When MgCsSbBr$_{6}$ [P312] is calculated with BEEF-vdW (remark: without LO-TO splitting), the ω$_{max}$(Γ) is 233 cm-1. When SrPt$_{2}$Ag$_{3}$ intermetallic [P6/mmm] is calculated with SevenNet-l3i5 (machine-learned potential), the formation energy from the elements is -0.3 eV atom⁻¹. When Zn$_{3}$Cd$_{3}$S$_{2}$Te$_{4}$ [P3m1] (strained +1.12% in shear between [1$\bar{1}$00] and [0001]) is calculated with CAM-B3LYP, the theoretical band gap is 3.4 eV. We ran MACE-MPA-0 (machine-learned potential) on In$_{2}$AgCuSe$_{2}$Te$_{2}$ [P1] (strained +2.25% in shear between [010] and [100]) and found that its lowest Γ-point phonon frequency excluding acoustic modes (imaginary reported as negative) is 39.98 cm-1.